Calculated properties

When Be on Ga's site next to Mn on Ga's site in wurtzite GaN (P63mc) (charge -1, spin 2, about Cs symmetry) is calculated with PBEsol on HSE06 geometries, the net unpaired spin on all beryllium atoms combined is 0.02 electrons, the net unpaired spin on all gallium atoms combined is 0.14 electrons, the net unpaired spin on all manganese atoms combined is 3.55 electrons and the net unpaired spin on all nitrogen atoms combined is 0.29 electrons.
When a beryllium-on-gallium substitution neighboring a carbon-on-oxygen substitution in β-gallium(III) oxide (C2/m) (q = 0, S = 1/2, Ga site (4 O neighbors, d_avg = 1.84 Å) and O site (3 Ga neighbors, d_avg = 1.87 Å), point group ~C1) is calculated with DD-PBE0 on HSE06 geometries (remark: this charge is never the stable one), the net unpaired spin on all beryllium atoms combined is 0.07 electrons, the net unpaired spin on all carbon atoms combined is 0.72 electrons, the net unpaired spin on all gallium atoms combined is 0.04 electrons and the net unpaired spin on all oxygen atoms combined is 0.16 electrons.
When interstitial Be in diamond cubic Si (Fd-3m) (charge +1, spin 1/2, about D3d symmetry) is calculated with PBEsol on HSE06 geometries, the net unpaired spin on all beryllium atoms combined is 0.27 electrons and the net unpaired spin on all silicon atoms combined is 0.73 electrons.
We ran DD-PBE0 on HSE06 geometries on substitutional beryllium in cubic diamond (carbon) (0 charge state, spin-1, near-Cs symmetry) and found that its net unpaired spin on all beryllium atoms combined is 0.22 electrons and its net unpaired spin on all carbon atoms combined is 1.78 electrons.